Calculated properties

Calculations on a sheet of Pt3SeS5 with PW91 (remark: doubtful: it includes the strain energy of another functional's geometry) yield a ΔH_f of -0.38 eV atom⁻¹.

With PBE, we obtain for cubic Mg₄Cu₃AuSn₄ in P4̄3m a ΔH_f of -0.25 eV atom⁻¹.

Calculations on hexagonal TiSSe in P6₃mc with LDA (remark: doubtful: it includes the strain energy of another functional's geometry) yield a ΔH_f of -1.17 eV atom⁻¹.

With MACE-MPA-0 (machine-learned potential), we obtain for monoclinic Co₁₀AgPd₃ in Pm a ΔH_f of 0.14 eV atom⁻¹.

In experiments on TiO2 (P42/mnm), the formation enthalpy is -220.1 kcal/mol (rutile). Calculations on rutile TiO₂ in P4₂/mnm with PBE yield a ΔH_f of -3.03 eV atom⁻¹.

Calculations on a sheet of NbW3Te2S2Se4 with r²SCAN yield a ΔH_f of -0.61 eV atom⁻¹.

Calculations on a freestanding sheet of Sn₄PbGe₃Se₈ with PET-MAD-S 1.6 (machine-learned potential) (remark: doubtful: it relaxed to a cell whose proportions differ from the given one's by over 8%) yield a ΔH_f of -0.30 eV atom⁻¹.

With PBEsol, we obtain for orthorhombic ZrPtSi₂ in Pmn2₁ a ΔH_f of -0.79 eV atom⁻¹.

With PET-OMat-S (machine-learned potential), we obtain for monoclinic CoPtNi₂Si₄ in P2₁/m a ΔH_f of -0.54 eV atom⁻¹.

Calculations on orthorhombic FePtNi₂ in Pmmm with LDA (remark: doubtful: it includes the strain energy of another functional's geometry) yield a ΔH_f of -0.05 eV atom⁻¹.

With PBE, we obtain for a sheet of HfZrSeS2O3 a ΔH_f of -1.72 eV atom⁻¹.

In the lab, TiSi2 (Fddd) shows a formation enthalpy of -42.9 kcal/mol (orthorhombic). With optB86b-vdW, we obtain for C54-TiSi₂ (remark: doubtful: it includes the strain energy of another functional's geometry) a ΔH_f of -0.55 eV atom⁻¹.

Calculations on monoclinic NbWSe₄ in Cm with LDA (remark: doubtful: it includes the strain energy of another functional's geometry) yield a ΔH_f of -0.74 eV atom⁻¹.

Calculations on a freestanding sheet of W₃SeS₅ with PBEsol yield a ΔH_f of -0.86 eV atom⁻¹.

Calculations on rhombohedral AuInO₂ in R3̄m with PBEsol yield a ΔH_f of -1.04 eV atom⁻¹.

With PET-OMAD-S (machine-learned potential), we obtain for rhombohedral Ru₄CuAg₃ in R3̄m a ΔH_f of 0.52 eV atom⁻¹.

With r²SCAN, we obtain for thortveitite-type In₂Si₂O₇ (remark: doubtful: it includes the strain energy of another functional's geometry) a ΔH_f of -2.54 eV atom⁻¹.

With r²SCAN, we obtain for monoclinic ordered Sc₀.₆In₀.₄N in C2/m (remark: doubtful: it includes the strain energy of another functional's geometry) a ΔH_f of -1.27 eV atom⁻¹.

Experimentally, InAs (F-43m) has a formation enthalpy of -58.6 kJ/mol (298 K). With PBEsol, we obtain for WZ InAs a ΔH_f of -0.19 eV atom⁻¹.

Calculations on rhombohedral Y₂GeI₂ in R3̄m with PET-OMAD-S (machine-learned potential) (remark: doubtful: it includes the strain energy of another functional's geometry) yield a ΔH_f of -1.37 eV atom⁻¹.

Calculations on orthorhombic AlIn₂GaAs₂P₂ in Cmm2 with PBEsol yield a ΔH_f of -0.29 eV atom⁻¹.

Calculations on HfZrSi2 in Pmc21 with PBE yield a ΔH_f of -0.88 eV atom⁻¹.

Measurements on HfCl4 (P2/c) find a formation enthalpy of -237 kcal/mol (298 K). With PET-OMat-S (machine-learned potential), we obtain for HfCl4 in P2/c (remark: doubtful: it includes the strain energy of another functional's geometry) a ΔH_f of -2.04 eV atom⁻¹.

With r²SCAN, we obtain for rock-salt SrTe in Fm-3m a ΔH_f of -2.04 eV atom⁻¹.

Calculations on monoclinic BiTaS₂Se₂ in Cm with PBE+D3(BJ) yield a ΔH_f of -0.52 eV atom⁻¹.

With PBEsol, we obtain for trigonal TaNbC in P3m1 a ΔH_f of -0.61 eV atom⁻¹.

With PBE, we obtain for a freestanding sheet of monoclinic TaWS₂Se₂ in Pm (number of layers: 1) (remark: doubtful: it includes the strain energy of another functional's geometry) a ΔH_f of -0.79 eV atom⁻¹.

With PBE, we obtain for rhombohedral Al₂CS in R3̄m a ΔH_f of -0.39 eV atom⁻¹.

Calculations on cubic AlB₃As₄ in P4̄3m with PET-OMAD-S+D3(BJ) (machine-learned potential) yield a ΔH_f of 0.10 eV atom⁻¹.

With PBEsol, we obtain for tetragonal AlHf₂NbO₈ in I4̄ a ΔH_f of -3.28 eV atom⁻¹.

With PET-OMat-S (machine-learned potential), we obtain for monoclinic BiInSb₂Te₆ in Cm (remark: doubtful: it includes the strain energy of another functional's geometry) a ΔH_f of -0.16 eV atom⁻¹.

With PBEsol, we obtain for tetragonal ordered Sc₀.₆Al₀.₄N in I4/mmm a ΔH_f of -1.67 eV atom⁻¹.